Calculated properties

[HSE06] HfO2/SiO2 on Si0.75Ge0.25(001) strained to Si, added O atom (bonded to 1 Si at 1.59 Å and 1 Ge at 1.87 Å with an angle of 123°; 0.3 Å into the Si0.75Ge0.25 from the Si0.75Ge0.25/SiO2 interface at the channel's upper face) at a Si dangling bond (backed by one Ge, one O and one Si) with added O (charge +1; 0.2 Å into the Si0.75Ge0.25 from the Si0.75Ge0.25/SiO2 interface at the channel's upper face) in a stack (remark: one small model of the interface; the alloy is an ordered stand-in; the defect has rebonded away from its first site): IAO-derived net atomic charge q(O) in the ground state = -0.85 e
[HSE06] amorphous Al2O3 film on amorphous InGaZnO4, O atom (bonded to 2 Al at 1.75 to 1.76 Å and 1 Ga at 1.94 Å; 3.9 Å from the defect's centre; 1.2 Å into the amorphous Al2O3 from the interface) at an O vacancy with 2 N in place of 2 O beside it (charge +2; 0.8 Å into the amorphous InGaZnO4 from the interface) in a stack (remark: one small model of the interface; includes a wider rearrangement of the stack): IAO-derived net atomic charge q(O) in the ground state = -0.86 e
[HSE06] SiO2/Si0.75Ge0.25(110) system with the in-plane lattice parameter fixed to that of Si, added O atom (bonded to 1 H at 0.97 Å and 1 Si at 1.60 Å with an angle of 120°; 4.8 Å into the amorphous SiO2 from the interface) at a Si dangling bond (backed by three O) with added OH (charge 0; 4.5 Å into the amorphous SiO2 from the interface) in a stack (remark: one small model of the interface): IAO-derived net atomic charge q(O) in the ground state = -0.86 e
[HSE06] SiO2 on (001) silicon (model 3), O atom (bonded to 2 Si at 1.61 to 1.62 Å with an angle of 156°; 4.1 Å from the defect's centre; 0.3 Å into the amorphous SiO2 from the interface) at a Si vacancy with added 3 H (charge +1; 3.3 Å into the Si from the interface) in a stack (remark: one small model of the interface): IAO-derived net atomic charge q(O) in the ground state = -0.91 e
[HSE06] HfO2/SiO2 bilayer on (110) silicon, O atom (bonded to 3 Hf at 2.07 to 2.19 Å; 1.3 Å from the defect's centre; 3.4 Å into the amorphous HfO2 from the SiO2/HfO2 interface nearest the channel's upper face) at an O vacancy (charge +2; 3.5 Å into the amorphous HfO2 from the SiO2/HfO2 interface nearest the channel's upper face) in a stack (remark: one small model of the interface; includes a wider rearrangement of the stack; atoms move off their sites; the defect has rebonded away from its first site): IAO-derived net atomic charge q(O) in the ground state = -0.79 e
[HSE06] SiO2 on 4H-SiC(1-100), O atom (bonded to 1 C at 1.12 Å; bonded to the added C; 3.4 Å into the amorphous SiO2 from the interface) at interstitial C (charge +1; spin moment 1 μB; 3.5 Å into the amorphous SiO2 from the interface) in a stack (remark: one small model of the interface; atoms move off their sites): IAO-derived net atomic charge q(O) in the ground state = -0.22 e
[HSE06] simulation model 2 of a non-crystalline SiO2 layer over non-crystalline InGaZnO4, O atom (bonded to 1 Si at 1.62 Å and 2 In at 2.04 to 2.36 Å; 3.1 Å from the defect's centre; 0.5 Å into the amorphous InGaZnO4 from the interface) at an O vacancy with added 2 H (charge +2; 1.1 Å into the amorphous SiO2 from the interface) in a stack (remark: one small model of the interface): IAO-derived net atomic charge q(O) in the ground state = -0.89 e